monoclinic BiInTa2Se8 (space group P2)
functional: DFT (LDA)
remark: doubtful: it includes the strain energy of another functional's geometry
formation energy from the elements: -0.51 eV per atom

rhombohedral Bi8S9 (space group R-3m)
functional: r2SCAN+D3(BJ)
formation energy from the elements: -0.42 eV per atom

rhombohedral SrAl2B2O7 (space group R32)
functional: PW91
remark: doubtful
hole effective mass mh* harmonically averaged over directions: 4.998 m₀

trigonal TlAlPAs (space group P3m1)
functional: DFT-PBEsol
remark: without LO-TO splitting
ω_max(Γ): 371 cm⁻¹